Simulation summary

Within MACE-MPA-0+D3(BJ) (machine-learned potential), HfZr2S2Se4 in P3m1 (at 3 GPa) is found to have a lowest optical phonon frequency at Γ (imaginary shown as negative) of 24.06 1/cm. Within PET-MAD-S 1.6 (machine-learned potential), Ti3Pt4 in I4/mmm (+0.8% uniaxial deformation along [100]) is found to have a lowest optical phonon frequency at Γ (imaginary shown as negative) of 56.71 1/cm. Within r2SCAN, CaCuIn2 in Cmcm (at 0.5 GPa) is found to have a lowest optical phonon frequency at Γ (imaginary shown as negative) of 70.04 1/cm. Nb5W in Cmmm was studied in HSE06, where its lowest optical phonon frequency at Γ (imaginary shown as negative) equals 113.6 1/cm. Within AM05, Tl2Ag2SeTe in P-6m2 is found to have a lowest optical phonon frequency at Γ (imaginary shown as negative) of -31.33 1/cm. Within PBEsol, FeRu3Ga12 in Amm2 is found to have a lowest optical phonon frequency at Γ (imaginary shown as negative) of 64.66 1/cm. Within PBEsol, LuSi2TaO8 in I-4 is found to have a lowest optical phonon frequency at Γ (imaginary shown as negative) of 141.9 1/cm, an average electronic part of the relative permittivity of 4.597, a directionally averaged lattice thermal conductivity κL at 300 K of 10.89 W m⁻¹ K⁻¹, a 300 K lattice thermal conductivity (LTC) transverse to the c axis of 12.37 W m⁻¹ K⁻¹, a lattice contribution to the c-axis thermal conductivity at 300 K of 7.933 W m⁻¹ K⁻¹ and a κl,avg (300 K, no isotope scattering) of 10.90 W m⁻¹ K⁻¹. Within HSE12s, CaZrIr2Al in I-4m2 is found to have a lowest optical phonon frequency at Γ (imaginary shown as negative) of 106.9 1/cm. La6IrO12 in R-3 (uniaxial [0001] strain of +2.4%, laterally clamped) was studied in HSE06, where its lowest optical phonon frequency at Γ (imaginary shown as negative) equals 80.55 1/cm. Within PET-OMat-S (machine-learned potential), Zr6ZnP2 in P-62m is found to have a lowest optical phonon frequency at Γ (imaginary shown as negative) of 89.45 1/cm. Within PBEsol, Ge5S2Se2Te in R3m (remark: doubtful: it relaxed to a cell whose proportions differ from the given one's by over 8%) is found to have a lowest optical phonon frequency at Γ (imaginary shown as negative) of 44.43 1/cm. Sc3SbS3 in Cm was studied in r2SCAN, where its lowest optical phonon frequency at Γ (imaginary shown as negative) equals 45.15 1/cm.